HSE06 hybrid DFT gives La_Hf in the Ti$_3$AlC(001)–m-HfO$_2$(001)–Ti$_3$AlC(001) capacitor stack (monoclinic HfO$_2$ region, 5.3 Å away from the last atomic plane of the electrode at interface 1, bonded to 7×O, 7.5×10¹³ cm⁻²) (remark: one site in one model; run without spin; a hybrid's energy for a metal is a doubtful reference; not checked against measurements) a formation energy at the electrode Fermi level, referenced to dhcp La and hcp Hf of -0.02 eV.
LAK gives substitutional N at the O site in orthorhombic Hf$_{0.5}$Zr$_{0.5}$O$_2$ between TiN(111) electrodes with an excess of 5.6 O per nm² (1.5 angstrom from the electrode's outer atomic plane at interface no. 1, bonding partners 2 Hf and 3 Ti, 6.3×10¹³ per square centimetre) (remark: one site in one model; not checked against measurements) a defect formation energy for electrons exchanged with the electrode Fermi level, with respect to N$_2$ and O$_2$ molecules of 1.61 eV.